DFT-r2SCAN run on Ta3NbC4 (C2/m), +1% [001] uniaxial strain, lateral dimensions fixed finished: N(E) within ~0.2 eV of E_F = 0.324 states/eV per atom, energy relative to the unstrained structure = 2.033 meV/atom, uniaxial stress (tension positive) = 5.878 GPa
DFT-r2SCAN run on YInN2 (P2_1/m), +1.5% (010) biaxial strain finished: cell volume per atom = 14.0 A^3/atom
PBE0@PBE run on GeSi7C8 (P3m1) finished: calculated smallest direct gap = 5.048 eV
DFT-r2SCAN run on Na2V3S6Te (P-62m), +2.25% shear strain between [0001] and [1-100] finished: average nearest-neighbor distance = 2.447 Å, d_min(Te–first shell) = 2.765 Å, maximum first-shell Te–neighbour separation r_max = 2.765 Å
PET-OMAD-S (machine-learned potential) run on BaPtSi (P2_13) finished: cell volume per atom = 24.2 A^3/atom
DFT-PBEsol run on Pb2ZrSnO6 (P4/mmm) finished: calculated band gap = 2.41 eV
DFT-PBE run on ZrCS (C2/m), +2% biaxial strain in the (001) plane finished: N(E) within ~0.2 eV of E_F = 0.220 states/eV per atom, energy relative to the unstrained structure = 6.361 meV/atom, ⟨σ_∥⟩ (tension positive) = 3.650 GPa
DFT-PBE run on In3PAs2 (I-4m2) finished: a-axis lattice constant = 4.326 Å, unit-cell parameter c = 18.31 Å, mass density = 5.093 g cm⁻³, average nearest-neighbor distance = 2.637 Å
DFT-PBE run on GaAlSb2 (R3m), +1.5% biaxial strain in the (0001) plane finished: energy relative to the unstrained structure = 4.126 meV/atom, ⟨σ_∥⟩ (tension positive) = 1.476 GPa
DFT-PBE run on InSbTe3 (Immm) finished: a-axis lattice constant = 4.418 Å, lattice parameter b = 6.272 Å, unit-cell parameter c = 23.04 Å, mass density = 6.443 g cm⁻³, average nearest-neighbor distance = 3.085 Å, d_min(Te–first shell) = 3.018 Å
DFT-PBEsol run on alpha-LiBi, +2.4% uniaxial strain parallel to [100] (remark: doubtful: the k-mesh, or the interpolation on it, may be too coarse; without LO-TO splitting) finished: top zone-centre optical mode = 268 1/cm
PBE+rVV10L run on In2PSb (P-4m2) (remark: doubtful: it includes the strain energy of another functional's geometry) finished: E_f = -0.08 eV per atom
DFT-PBE run on Ga2BP2Sb (P3m1) finished: compression modulus = 70 GPa
DFT-PBEsol run on In2O3 (P3121), -0.5% biaxial strain in the (11-20) plane finished: calculated smallest direct gap = 0.425 eV [experimental value: unstrained In2O3 (cubic, Ia-3): band gap = 2.8 eV (direct)]
HSE03 run on InGaSe2, nanosheet, fixed InGaS2 cell (remark: doubtful) finished: electron affinity = 3.42 eV
mBJ run on GaAlBN3 (P3m1), at 7.5 GPa finished: electron band mass = 0.44 m_0